Calculated properties

LaAgZnIn (F-43m) by WC (remark: doubtful: it includes the strain energy of another functional's geometry) → E_form -0.4 eV per atom
BaSr₂Tl₃S₃Cl₃ (Cm) by SCAN (remark: doubtful: it includes the strain energy of another functional's geometry) → E_form -1.8 eV per atom
CuAgAl₂O₄ (P3̄m1), superlattice with 2/2 periodicity by WC (remark: doubtful: it includes the strain energy of another functional's geometry) → E_form -2.1 eV per atom
BiSbAlS4Cl (Cm) by SevenNet-l3i5+D3(BJ) (machine-learned potential) → atomic volume 21 A^3/atom